Simulation summary

Task: estimate the PBEsol result for the (101) symmetric tilt grain boundary about the [010] axis in θ-CuAl2, with Mo replacing Cu (with 1.08 solute atoms per square nanometre) (remark: not checked against measurements; a lower structure of the clean boundary exists; the functionals disagree on the sign).
Answer: energy of segregation from the same kind of site in bulk CuAl2 to the most stable site (negative if bound) 0.15 eV